DFT results

Compound, Symmetry, Case, Method, Density of states within about 0.4 eV of the Fermi energy [states/eV per atom]
scandium aluminum nitride (Sc2AlN), P6_3/mmc, "Zn substitutional on Al (Zn(Al)), 1 out of 8", DFT-LDA, 0.616